First-principles data

HISS predicts that near-interfacial V_O in an amorphous HfO2/SiO2 bilayer, both layers amorphous (distance from interface 1 into the amorphous HfO2: 1.2 Å) (remark: one site in one model; a metastable level in HSE06; the same calculation in HSE06 missed its lab check) has a transition level above valence band of amorphous HfO2 (+1/0) of 4.30 eV.
HISS predicts that interstitial H near the interface of amorphous HfO2 on amorphous Al2O3 (4.6 Å into the amorphous Al2O3 from interface 2, bonded to 1 O at charge +1, bonded to 2 Al at charge -1) (remark: one site in one model; a metastable level in HSE06; the same calculation in HSE06 missed its lab check) has a transition level above valence band of amorphous HfO2 (+1/0) of 5.94 eV and a transition level above valence band of amorphous HfO2 (0/-1) of 2.75 eV.